Calculated properties

## amorphous Ga2O3, metal atom (of those within 4 Å) whose 1s level changes most at interstitial H (charge +1)
HSE06 on r2SCAN geometries results
remark: such values missed their lab check; a learned potential made the glass; some sites include a lasting rearrangement of the glass
gallium-71 quadrupolar coupling magnitude C_Q averaged across 16 sites where the atom is gallium: 17.3 MHz
minimum absolute ⁷¹Ga quadrupolar coupling constant C_Q among 16 sites where that atom is Ga: 8.1 MHz
highest gallium-71 quadrupolar coupling magnitude C_Q across 16 sites where the atom is gallium: 25.0 MHz
1σ variability of the ⁷¹Ga QCC magnitude (C_Q) among 16 Ga sites: 5.9 MHz
size of the quadrupole coupling C_Q of ⁷¹Ga (mean over the 5 sites where it's bonded to 4 O): 20.7 MHz
size of the quadrupole coupling C_Q of ⁷¹Ga (mean over the 10 sites where it's bonded to 5 O): 16.2 MHz

## non-crystalline In–Ga–Zn oxide with [In]:[Ga]:[Zn] = 1:3:2, metal with a share of the trapped electrons at an O vacancy holding one H (charge -1; with two electrons trapped on metals)
LAK on r2SCAN geometries results
remark: such values missed their lab check; a learned potential made the glass; some sites may ionize in a larger cell; some sites aren't minima in HSE06; some sites include a lasting rearrangement of the glass; most sites are probably less stable than at charge +1
gallium-71 quadrupolar coupling magnitude C_Q averaged across 14 sites where the atom is gallium: 23.4 MHz
minimum absolute ⁷¹Ga quadrupolar coupling constant C_Q among 14 sites where that atom is Ga: 13.6 MHz
highest gallium-71 quadrupolar coupling magnitude C_Q across 14 sites where the atom is gallium: 33.0 MHz
1σ variability of the ⁷¹Ga QCC magnitude (C_Q) among 14 Ga sites: 6.6 MHz

## amorphous indium-gallium oxide (1:5 In:Ga), metal atom (of those within 4 Å) whose 1s level changes most at interstitial H (charge +1)
DFT-r2SCAN results
remark: such values missed their lab check; a learned potential made the glass; some sites include a lasting rearrangement of the glass
gallium-71 quadrupolar coupling magnitude C_Q averaged across 7 sites where the atom is gallium: 19.7 MHz
minimum absolute ⁷¹Ga quadrupolar coupling constant C_Q among 7 sites where that atom is Ga: 14.8 MHz
highest gallium-71 quadrupolar coupling magnitude C_Q across 7 sites where the atom is gallium: 24.7 MHz
1σ variability of the ⁷¹Ga QCC magnitude (C_Q) among 7 Ga sites: 3.6 MHz
size of the quadrupole coupling C_Q of ⁷¹Ga (mean over the 4 sites where it's bonded to 4 O): 19.7 MHz
size of the quadrupole coupling C_Q of ⁷¹Ga (mean over the 3 sites where it's bonded to 5 O): 19.6 MHz

## non-crystalline In–Ga–Zn oxide with [In]:[Ga]:[Zn] = 3:1:2, metal atom (of those within 4 Å) whose 1s level changes most at interstitial H (charge +1)
HSE06 on r2SCAN geometries results
remark: such values missed their lab check; a learned potential made the glass; some sites aren't minima in HSE06; some sites include a lasting rearrangement of the glass
gallium-71 quadrupolar coupling magnitude C_Q averaged across 6 sites where the atom is gallium: 17.2 MHz
minimum absolute ⁷¹Ga quadrupolar coupling constant C_Q among 6 sites where that atom is Ga: 8.6 MHz
highest gallium-71 quadrupolar coupling magnitude C_Q across 6 sites where the atom is gallium: 27.6 MHz
1σ variability of the ⁷¹Ga QCC magnitude (C_Q) among 6 Ga sites: 7.5 MHz

## amorphous InGaZnO4 generated with a cooling rate of 3 K/ps, metal with a share of the trapped electrons at an O vacancy holding one H (charge -1; with two electrons trapped on metals)
HSE06 on r2SCAN geometries results
remark: such values missed their lab check; a learned potential made the glass; most sites may ionize in a larger cell; some sites include a lasting rearrangement of the glass; most sites are probably less stable than at charge +1
gallium-71 quadrupolar coupling magnitude C_Q averaged across 14 sites where the atom is gallium: 23.7 MHz
minimum absolute ⁷¹Ga quadrupolar coupling constant C_Q among 14 sites where that atom is Ga: 8.9 MHz
highest gallium-71 quadrupolar coupling magnitude C_Q across 14 sites where the atom is gallium: 53.0 MHz
1σ variability of the ⁷¹Ga QCC magnitude (C_Q) among 14 Ga sites: 11.2 MHz

## amorphous gallium-zinc oxide (1:2 Ga:Zn), metal atom (of those within 4 Å) whose 1s level changes most at interstitial H (charge +1)
LAK on r2SCAN geometries results
remark: such values missed their lab check; a learned potential made the glass; most sites include a lasting rearrangement of the glass
gallium-71 quadrupolar coupling magnitude C_Q averaged across 5 sites where the atom is gallium: 14.1 MHz
minimum absolute ⁷¹Ga quadrupolar coupling constant C_Q among 5 sites where that atom is Ga: 9.2 MHz
highest gallium-71 quadrupolar coupling magnitude C_Q across 5 sites where the atom is gallium: 21.8 MHz
1σ variability of the ⁷¹Ga QCC magnitude (C_Q) among 5 Ga sites: 5.6 MHz

## amorphous gallium-zinc oxide (5:1 Ga:Zn), metal atom (of those within 4 Å) whose 1s level changes most at interstitial H (charge +1)
LAK on r2SCAN geometries results
remark: such values missed their lab check; a learned potential made the glass; some sites include a lasting rearrangement of the glass
highest gallium-71 quadrupolar coupling magnitude C_Q across 4 sites where the atom is gallium: 20.5 MHz
1σ variability of the ⁷¹Ga QCC magnitude (C_Q) among 4 Ga sites: 4.3 MHz